## RuAsN in Pmn21, #31, (100) facet, 8.5 Å film
DFT-r2SCAN results
remark: doubtful: it includes the strain energy of another functional's geometry
surface energy per unit area: 1.6 J m-2

## Zn2SSe in R3m, #160, (11-20) facet, 5.9 Å film
DFT-PBE results
computed minimum direct energy gap: 2.144 eV

## WC-type MoC, (11-20) facet, 5.8 Å film
DFT-PBEsol results
density of states N(E) averaged over approximately EF ± 0.2 eV: 0.577 states/eV per atom

## Ge3Si2C in P3m1, #156, Al_Ge center (site 2 of 3), 8.33% Al
DFT-PBEsol results
density of states N(E) averaged over approximately EF ± 0.4 eV: 0.142 states/eV per atom

## In2SeS in P63mc, #186, nanosheet, 3 layers
optB88-vdW results
remark: doubtful
CBM depth below vacuum: 5.4 eV

## yttrium niobium oxide YNbO4 in P2/c, #13
DFT-PBEsol results
minimum interatomic distance: 1.847 angstrom

## ZrTaNbGa9 intermetallic in Cm, #8
DFT-PBE results
remark: doubtful: it includes the strain energy of another functional's geometry
energy of mixing ΔE_mix (reference states: ZrTa2Ga9 and ZrNb2Ga9, both in space group C2/m): -0.478 meV atom⁻¹

## LaNi2Pt3 intermetallic in Cmmm, #65
SevenNet-l3i5 (machine-learned potential) results
transverse sound velocity vt of the polycrystalline aggregate: 2.054 km s⁻¹
Debye temperature (elastic): 265.1 K

## L10 PdAu in P4/mmm, (110) surface, 6.0 Å film
DFT-PBEsol results
surface energy per unit area: 1.7 J m-2

## Na3Cl2Br in C2/m, #12
DFT-PBEsol results
orientationally averaged electronic relative permittivity εr,∞: 2.690
directionally averaged long-wavelength refractive index: 1.640

## Föppl-structure LiO, (11-20) facet, 4.7 Å film
MACE-MPA-0 (machine-learned potential) results
surface energy per unit area: 0.9 J m-2

## Sn2SiGeO8 in Immm, Bi substituting for Sn, 12.5% Bi
DFT-PBEsol results
unit-cell parameter a: 6.046 angstrom
b-axis lattice constant: 6.413 angstrom
cell parameter along the c axis: 6.532 angstrom
average nearest-neighbor distance at the 6-coordinate dopant site: 2.153 angstrom
change in cell volume per atom: 1.839 %

## baddeleyite-type TiO2 in P21/c, #14, (001) facet, 7.5 Å film
PET-MAD-S 1.6 (machine-learned potential) results
surface energy per unit area: 0.8 J m-2
experiment: TiO2 (rutile, P42/mnm): mean surface energy 2.2 J/m² (calorimetry)

## strontium hafnium copper antimonide SrHfCu2Sb4 in P4mm, #99, V_Sb⁰ center (site 2 of 3), 32-atom cell, from the pure elements
DFT-PBE results
E_f: 0.7 eV

## nickel palladium germanide NiPdGe2 in Pmn21, #31, (010) facet, 11.3 Å film
DFT (LDA) results
computed energy gap: 0.0 eV

## damiaoite (PtIn2)
DFT-PBEsol results
unit-cell parameter a: 6.373 angstrom
ρ_calc: 10.90 g/cm³
average nearest-neighbour interatomic distance: 2.760 angstrom
minimum interatomic distance: 2.760 angstrom
experiment: a = 6.36 Å (CaF2 type), density 10.94 g/cm³ (damiaoite, given as specific gravity)

## TiIrSi2 in P21/m, neutral Ti-on-Ir antisite, 32-atom cell
DFT-r2SCAN results
density of states N(E) averaged over approximately EF ± 0.4 eV: 0.499 states/eV per atom

## indium gallium selenide In3GaSe6 in R3, #146
rVV10 results
remark: doubtful
density of states N(E) averaged over approximately EF ± 0.4 eV: 0.058 states/eV per atom

## CrSbS3 in P3m1
rev-vdW-DF2 results
unit-cell parameter a: 3.781 angstrom
cell parameter along the c axis: 9.096 angstrom
ρ_calc: 3.979 g/cm³
average nearest-neighbour interatomic distance: 2.414 angstrom
mean layer spacing: 9.096 angstrom

## In3Al2GaAs3Sb3 in Cm, #8, Ge_In center (site 2 of 2), 16.7% Ge
DFT-r2SCAN results
unit-cell parameter a: 7.461 angstrom
b-axis lattice constant: 12.91 angstrom
cell parameter along the c axis: 7.529 angstrom
average nearest-neighbor distance at the 4-coordinate dopant site: 2.603 angstrom
change in cell volume per atom: -1.008 %

## chalcopyrite AgGaS2 in I-42d, #122, (110) facet, 8.2 Å film
DFT (LDA) results
remark: doubtful: it includes the strain energy of another functional's geometry
surface energy per unit area: 0.5 J m-2

## Sn2Re2AsS7 in Cm, middle pair
PBE+D3(BJ) results
shortest As–As distance: 3.398 angstrom

## Ga2AlBAs4 in P3m1, (11-20) surface, 5.8 Å film
DFT-r2SCAN results
remark: doubtful: it includes the strain energy of another functional's geometry
surface energy per unit area: 0.6 J m-2

## lithium gallium sulfide LiGaS2 in Pna21, #33, (110) facet, 10.1 Å film
DFT-PBEsol results
CBM depth below vacuum: 3.4 eV